Simulation summary

[r²SCAN+rVV10] Rb4KBr5 [Immm]: mean electron effective mass = 0.39 electron masses
[r²SCAN+rVV10] double perovskite Cs2AgAsBr6: mean electron effective mass = 0.27 electron masses
[DFT-r2SCAN] NaCuGa2Se4 [I-4]: mean electron effective mass = 0.16 electron masses
[DFT-r2SCAN] Cs3Pb2MgF9 [P-3m1]: mean electron effective mass = 0.75 electron masses
[r²SCAN+rVV10] CaTe2 [Pa-3]: mean electron effective mass = 2.10 electron masses
[r²SCAN+U] LaBi3Mn8O20 [Pm]: mean electron effective mass = 4.80 electron masses
[r²SCAN+U] KCe(CO3)2 [C2/c]: mean electron effective mass = 47.00 electron masses
[DFT-r2SCAN] BaSm2PdO5 [P4/mbm]: mean electron effective mass = 3.40 electron masses
[r²SCAN+rVV10] RaPdCl5 [Immm]: mean electron effective mass = 0.16 electron masses
[r²SCAN+rVV10] Sb2OF8 [C2/m]: mean electron effective mass = 0.72 electron masses
[DFT-r2SCAN] K2HgZn2H6 [P-1]: mean electron effective mass = 0.52 electron masses
[r²SCAN+rVV10] C8H12S2 [Cmce]: mean electron effective mass = 1.20 electron masses
[DFT-r2SCAN] LaAgNb2O7 [I-4m2]: mean electron effective mass = 0.57 electron masses
[r²SCAN+rVV10] C6H9Br2IN2 [P-1]: mean electron effective mass = 8.90 electron masses
[r²SCAN+U+rVV10] Tl3AgMn2Cl8 [P-3m1]: mean electron effective mass = 1.30 electron masses
[r²SCAN+rVV10] CsAg3TiSe4 [P-43m]: mean electron effective mass = 0.49 electron masses
[DFT-r2SCAN] Ra2PmRuO6 [Fm-3m]: mean electron effective mass = 0.85 electron masses
[DFT-r2SCAN] Sr2HfGeO6 [P4/mmm]: mean electron effective mass = 0.35 electron masses
[r²SCAN+rVV10] HfBr4 [P2/c]: mean electron effective mass = 3.00 electron masses
[DFT-r2SCAN] Cu2InGaO4 [P-3m1]: mean electron effective mass = 0.49 electron masses
[DFT-r2SCAN] Cs2Eu(CO3)2 [R-3m]: mean electron effective mass = 0.93 electron masses
[DFT-HSE06] Ba2InIrO6 [C2/m]: mean electron effective mass = 3.00 electron masses
[r²SCAN+rVV10] C12H32N2O20P4Sn6 [P-1]: mean electron effective mass = 2.10 electron masses
[DFT-r2SCAN] thiospinel MgCr2S4: mean electron effective mass = 0.77 electron masses